DFT results

Q: What does r2SCAN+rVV10 give for 1T-SnS2 monolayer, free-standing, with adjacent upper-face and lower-face S vacancies at minimum separation and one Ni atom (as adsorbed, periodic sheet model with 46 atoms)?
A: The E_HOMO vs. vacuum level on the side with the atom is -6.17 eV and the LUMO level, with the atom-side vacuum level as zero is -4.97 eV.

Q: What does ωB97M-V//ωB97X-D3(BJ) give for gaseous RhHCl2?
A: The ground-state multiplicity is 3.

Q: What does DFT (r2SCAN) give for 1/2[1-10](111) slip in gallium antimonide [F-43m] (shuffle set, p = 10×10²⁰ cm⁻³) (remark: not checked against measurements)?
A: The unstable stacking fault energy γ_usf with in-plane relaxation also allowed is 961 mJ/m² and the u_max/u_slip on the γ-line, relaxed both normal to the plane and sideways is 0.5.

Q: What does HSE06 ΔSCF on r2SCAN+rVV10 geometries give for a surface N atom (bonded to 2 H and Si, and to Ga of the adsorbate; donating an H bond to N; level with the adsorbate-free surface's top heavy atom) beside the adsorbed product of the step N-GaEt2* + NH3 → N-GaEt(NH2)* + C2H6 (earlier: GaEt3 binds at N-H and loses Et as C2H6) on β-Si3N4(0001) with 6.0 NH2 and 6.0 NH per nm² (coverage 0.67 per nm²) (remark: its lab check passed, but had no case like this; the product may have lower forms)?
A: The N 1s binding energy (referenced to the vacuum level of the adsorbate-free surface, calibrated to one measured line) is 403.05 eV and the EB(N 1s) − EB(substrate N 1s) is 2.61 eV.

Task: estimate the r2SCAN with semicore states result for an O atom (bonded to 2 In and 2 Ga at 1.80 to 2.30 Å) in amorphous ternary oxide containing indium and gallium in a mole ratio of 2 to 1 (quenched structure 1, no defects) (remark: such values missed their lab check; a learned potential made the glass; the sign means little, as η is near 1).
Answer: C_Q(¹⁷O) 2.14 MHz

Task: estimate the r2SCAN + Boltzmann transport with a constant mean free path result for Y3ReB7 [Cmcm] (r2SCAN structure, axes a < c < b) (remark: not checked against measurements).
Answer: [ρ(B) − ρ(0)]/ρ(0) (orbital, B ⊥ J, mean of three axes, Bλ = 100 T nm) 3.0 %, [ρ(B) − ρ(0)]/ρ(0) (orbital, B ⊥ J, mean of three axes, Bλ = 1000 T nm) 76 %, ordinary (orbital) longitudinal magnetoresistance averaged over three axes at a field–mean-free-path product of 100 T nm 1.5 % and ordinary (orbital) longitudinal magnetoresistance averaged over three axes at a field–mean-free-path product of 1000 T nm 27 %

Task: estimate the HSE06 on r2SCAN geometries result for an In atom (bonded to 5 O; 3.97 Å from the defect) at an O vacancy (charge +2; the missing O was bonded to 2 Ga and 1 Zn; nearest metals Ga at 2.3 Å, Ga at 2.8 Å, Zn at 3.4 Å and In at 4.0 Å) in amorphous InGaZnO4 of low density (5.24 g/cm³) (remark: such values missed their lab check, which had only other elements; a learned potential made the glass).
Answer: ¹¹⁵In C_Q 165 MHz

Task: estimate the hybrid DFT (HSE06) result for near-interfacial Si-site C in the SiO2/4H-SiC(1-100) system (in 4H-SiC, 2.8 Å from interface 1, site coordinated by 4 C) (remark: one site in one model; one charge is only metastable; this method missed its lab check).
Answer: ε(0/-1) − E_VBM, 4H-SiC 3.49 eV, 0/-1 transition level below the CBM of 4H-SiC -0.36 eV, (0/-1) charge transition level above the VBM of amorphous SiO2 5.64 eV and separation between the amorphous SiO2 conduction-band edge and the 0/-1 trap level, EC − Et 1.83 eV

Task: estimate the HSE06 ΔSCF result for an O atom (bonded to 2 Si at 1.63 to 1.64 Å with an angle of 138°; 3.4 Å from the defect's centre; 0.1 Å into the Si from the interface) at a Si dangling bond (backed by three Si, a centre of the Pb family) (charge -1; 1.1 Å into the Si from the interface) in a stack of SiO2 film on the Si(001) substrate in model 4 (remark: atoms' shifts narrowly missed their lab check; one small model of the interface; includes this model's interface dipole).
Answer: O 1s core-level shift with respect to the mean binding energy in the interior of a-SiO2 without the defect -1.81 eV

Q: What does r2SCAN-D4//ωB97X-D3(BJ) give for the gas-phase dissociative electron attachment e⁻ + GeO(OH) → GeO⁻ + OH (remark: not checked against measurements)?
A: The thermochemical onset at 0 K is 1.42 eV.

Q: What does rev-vdW-DF2 give for CCHCHCO* dissociation to CCHCHC* + O* at the (211) surface of rhodium (remark: this method missed its lab check)?
A: The barrier height from the adsorbed reactant to the transition state is 0.98 eV.

Q: What does a collision-limit estimate on ωB97M-V//PBE0-D3(BJ) give for the gas-phase reaction Pt(hfac)2 → Pt(hfac) + hfac (hfac: hexafluoroacetylacetonato) (remark: not checked against measurements)?
A: The upper-limit estimate of log10(k∞ / s⁻¹) at T = 200 °C is -27.8, the upper-limit estimate of log10(k∞ / s⁻¹) at T = 300 °C is -18.9 and the upper-limit estimate of log10(k∞ / s⁻¹) at T = 400 °C is -12.7.

Q: What does HSE06 on r2SCAN geometries give for In on Si's site at the Frank partial of interstitial type in Si [Fd-3m] (Burgers vector 1/3⟨111⟩, line along ⟨110⟩, fault plane (111), core structure: 5/7 ring, with every atom fourfold, one defect per 15.4 Å of line) (remark: not checked against measurements)?
A: The stable q (core site, EF − EV = Eg/2) is -1 e, the most stable charge state in the bulk with the Fermi level at mid-gap is -1 e, the Fermi level above the bulk VBM at which the defect at the core changes between charge states +1 and -1 is 0.55 eV and the ε(0/-1) − E_VBM in the bulk is 0.13 eV.

Q: What does TASK give for complex of one oxygen vacancy and 2 hydrogen atoms near the a-HfO2/a-InGaZnO4 interface (2.4 Å into the a-InGaZnO4 from interface 1) (remark: one site in one model; shallow levels aren't counted; the passivant doesn't stay bonded at the defect; includes a wider rearrangement of the stack)?
A: The most stable defect charge state with the Fermi energy at the amorphous InGaZnO4 valence-band edge is 4 e and the charge state of lowest formation energy at the conduction band minimum of amorphous InGaZnO4 is 0.00 e.

Q: What does LAK with a full core hole on r2SCAN geometries give for an O atom (neighbours In at 2.03 Å (which has 6 O), In at 2.07 Å (6 O), In at 2.14 Å (6 O)) in amorphous ternary oxide containing indium and gallium in a mole ratio of 1 to 1 (defect-free, melt-quenched sample 3, broadened by 1 eV, energy scale aligned to the experimental peak of ZnO) (remark: such values missed their lab check; a learned potential made the glass)?
A: The O K-edge absorption onset at a cross section of 0.25 Mb is 531.51 eV, the O K-edge XAS centroid (528–548 eV) is 537.97 eV, the photon energy of the 1st of 2 absorption maxima at the oxygen K edge is 533.8 eV and the photon energy of O K-edge absorption peak 2 of 2 is 538.6 eV.

Q: What does PBEsol + Landauer transport give for Ni segregated to the Σ11 (113)[1-10] symmetric tilt GB in face-centred cubic Cu (dopant on Cu site, 1.18 dopant atoms/nm²) (remark: the same calculation in r2SCAN missed its lab check on pure metals' clean boundaries; the solute hardly binds there; the solute's site lies off the boundary plane; may not be converged)?
A: The impurity-induced excess boundary resistance (resistance × area) is 0.016 fΩ m², the areal resistance is 0.0811 fΩ m², the mean reflection coefficient for electrons is 8.44 % and the Landauer G/A is 1.040 ×10¹⁵ S/m².